one Hf-for-Si substitution 4.2 Å deep in TaSi2(10-12) with Si termination was studied in r2SCAN+rVV10 on rescaled rev-vdW-DF2 geometries (remark: the same calculation in rev-vdW-DF2 missed its lab check on pure metals), where its Hf-for-Si substitution energy vs. solid hafnium and silicon equals 1.60 eV.
In on Si's site with added H near the interface of HfO2/SiO2 on Si0.75Ge0.25(001) strained to Si (3.0 Å into the Si0.75Ge0.25 from interface 1, the upper (001) face of Si0.75Ge0.25 against SiO2) was studied in DFT-r2SCAN (remark: one site in one model; not checked against measurements), where its binding energy with respect to atomic H (positive = exothermic binding), q = 0 → 0 equals 2.10 eV, its binding energy relative to an isolated H atom (positive if bound) with the Fermi level at the valence band maximum of Si0.75Ge0.25 equals 2.10 eV, its hydrogen binding energy referenced to the isolated atom (Fermi energy at the center of the Si0.75Ge0.25 bandgap, positive if favorable) equals 1.89 eV and its energy released on binding a free H atom with the Fermi level at the bottom of the Si0.75Ge0.25 conduction band equals 1.61 eV.